Computed values

1. Ca2CoZnO6 (#12): PET-OMat-S (machine-learned potential) Voigt–Reuss–Hill shear modulus 22.08 GPa, isotropic Young's modulus in the Voigt–Reuss–Hill (VRH) scheme 62.72 GPa, Poisson's ratio (Voigt–Reuss–Hill average) 0.420, polycrystalline longitudinal elastic wave velocity vl 5.987 km/s, transverse wave speed cT in a polycrystalline solid 2.224 km/s, θD from the mean sound velocity 336.2 K
2. Fe4Pd4Ni5 (#87): EAM (force field) Voigt–Reuss–Hill shear modulus 43.40 GPa, isotropic Young's modulus in the Voigt–Reuss–Hill (VRH) scheme 118.8 GPa, C11 184.2 GPa, C12 124.2 GPa, C13 140.5 GPa, C33 175.7 GPa
3. C7H3F2N (#11): r2SCAN+D3(BJ) Voigt–Reuss–Hill shear modulus 4.72 GPa, isotropic Young's modulus in the Voigt–Reuss–Hill (VRH) scheme 12.44 GPa, Poisson's ratio (Voigt–Reuss–Hill average) 0.319
4. Mg4ZnS4Se (P1): PET-OMat-S (machine-learned potential) Voigt–Reuss–Hill shear modulus 20.31 GPa, isotropic Young's modulus in the Voigt–Reuss–Hill (VRH) scheme 54.21 GPa, Poisson's ratio (Voigt–Reuss–Hill average) 0.335, polycrystalline longitudinal elastic wave velocity vl 5.558 km/s, transverse wave speed cT in a polycrystalline solid 2.771 km/s, θD from the mean sound velocity 324.5 K
5. SrZrTeO6 (P312): SevenNet-l3i5 (machine-learned potential) Voigt–Reuss–Hill shear modulus 39.00 GPa, isotropic Young's modulus in the Voigt–Reuss–Hill (VRH) scheme 101.3 GPa, C11 193.5 GPa, C12 99.56 GPa, C13 44.37 GPa, C33 85.39 GPa
6. Nb5Mo (#65): PET-OMat-S (machine-learned potential) Voigt–Reuss–Hill shear modulus 18.99 GPa, isotropic Young's modulus in the Voigt–Reuss–Hill (VRH) scheme 55.04 GPa, Poisson's ratio (Voigt–Reuss–Hill average) 0.449, polycrystalline longitudinal elastic wave velocity vl 4.872 km/s, transverse wave speed cT in a polycrystalline solid 1.477 km/s, θD from the mean sound velocity 191.8 K
7. Zr2CoSi3 (#194): SevenNet-0 (machine-learned potential) Voigt–Reuss–Hill shear modulus 69.34 GPa, isotropic Young's modulus in the Voigt–Reuss–Hill (VRH) scheme 183.4 GPa, C11 264.9 GPa, C12 133.9 GPa, C13 113.3 GPa, C33 299.0 GPa
8. Rb2GeBr3Cl2I (#8): PET-OMat-S (machine-learned potential) Voigt–Reuss–Hill shear modulus 3.37 GPa, isotropic Young's modulus in the Voigt–Reuss–Hill (VRH) scheme 8.87 GPa, Poisson's ratio (Voigt–Reuss–Hill average) 0.315, polycrystalline longitudinal elastic wave velocity vl 1.889 km/s, transverse wave speed cT in a polycrystalline solid 0.983 km/s, θD from the mean sound velocity 99.19 K
9. V8CrRe (#12): MACE-MPA-0 (machine-learned potential) Voigt–Reuss–Hill shear modulus 64.83 GPa, isotropic Young's modulus in the Voigt–Reuss–Hill (VRH) scheme 177.4 GPa, Poisson's ratio (Voigt–Reuss–Hill average) 0.368, polycrystalline longitudinal elastic wave velocity vl 6.224 km/s, transverse wave speed cT in a polycrystalline solid 2.843 km/s, θD from the mean sound velocity 401.9 K
10. FeRuCo16 (#12): MACE-MPA-0 (machine-learned potential) Voigt–Reuss–Hill shear modulus 94.20 GPa, isotropic Young's modulus in the Voigt–Reuss–Hill (VRH) scheme 242.3 GPa, Poisson's ratio (Voigt–Reuss–Hill average) 0.286, polycrystalline longitudinal elastic wave velocity vl 5.891 km/s, transverse wave speed cT in a polycrystalline solid 3.223 km/s, θD from the mean sound velocity 478.4 K
11. Cs2PdMgBr6 (I4/mmm): PET-MAD-S 1.6 (machine-learned potential) Voigt–Reuss–Hill shear modulus 11.66 GPa, isotropic Young's modulus in the Voigt–Reuss–Hill (VRH) scheme 28.86 GPa, C11 42.20 GPa, C12 15.45 GPa, C13 7.55 GPa, C33 26.34 GPa
12. In7P2As3Sb2 (#160): PET-OMat-S (machine-learned potential) Voigt–Reuss–Hill shear modulus 22.42 GPa, isotropic Young's modulus in the Voigt–Reuss–Hill (VRH) scheme 57.72 GPa, C11 78.51 GPa, C12 30.05 GPa, C13 25.54 GPa, C33 88.04 GPa